compound & symmetry & system & method & remark & result \\
\hline
gaseous SbH2 & - & name: antimony dihydride & ωB97X-D3(BJ) & - & ω_harm (mode 1 of 3, numbered by increasing wavenumber) 870 cm-1; ω_harm (mode 2 of 3, numbered by increasing wavenumber) 2005 cm-1; ω_harm (mode 3 of 3, numbered by increasing wavenumber) 2007 cm-1 \\
5-atom Ru cluster on clean beta-phase Mo2N(001) & - & before reaction with the surface & PBEsol & the same calculation in r2SCAN+rVV10 missed its lab check & energy of the heaped or upright form less the flat-lying form 0.12 eV \\
clean 2×1-reconstructed Si(001) surface containing rebonded SB steps & - & reaction C2H2(g) → C2H2* (addition to dangling bonds; one C atom bonds to each site) at the two atoms of the upper terrace's last dimer (bare Si and bare Si), A = 4.73 nm² per surface cell & HSE06-D3(BJ)//r2SCAN+rVV10 & not checked against measurements; the steps were kept buckled, though a level form with spins is lower in some methods & reaction energy relative to the separated reactants -3.07 eV \\
bare Ru(0001) & - & trimethylaluminium adsorbed on a full inhibitor layer of (dimethylamino)trimethylsilane (bound by SiMe3(NMe2) → SiC5H14N* + ½ H2; 1.9 per nm²), 1.57 nm² cell & optB88-vdW//r2SCAN+rVV10 & not checked against measurements; the inhibitors move aside, over an unknown barrier & molecular E_ads, negative for exothermic adsorption -0.80 eV \\
the gas-phase dissociation WCl(OH)⁻ → W(OH)⁻ + Cl & - & - & ωB97M-V//ωB97X-D3(BJ) & not checked against measurements & energy of dissociation at 0 K 5.22 eV \\
second transition state in the aqueous cleavage of the Si-O bond of SiH2(SiH3)-OH (a cluster model of silicon) by HF & - & 3 further explicit waters, etchant at 1 mol/L, associative path; at this point: 2 H transfers & ωB97M-V/SMD//B3LYP-D4 & - & Wiberg index of the scissile Si–O bond to the leaving group 0.50; q_IAO(central Si) 0.91 e; leaving-oxygen IAO charge -0.90 e \\
clean W(110) & - & full inhibitor layer of 2,2,6,6-tetramethyl-3,5-heptanedione (enol) (bound by Hthd → C11H19O2* + ½ H2), 1.48 nm² slab cell, inhibitor loading 1.3 molecules/nm² & r2SCAN+rVV10 & this form may be reached only by further steps & average C-W distance in the surface bonds 2.31 Å; average O-W distance in the surface bonds 2.14 Å; mean q_B of the largest adsorbed fragment of each molecule -2.05 e; supercell dipole moment change from the uninhibited surface, positive when the positive end points to the vacuum 1.28 e Å \\
AlSb & F-43m & interstitial helium at an intrinsic stacking fault on the (111) plane, defect charge of 0 & r2SCAN (VASP) & not checked against measurements & segregation energy at the lowest-energy site in the fault (negative = bound) -0.131 eV \\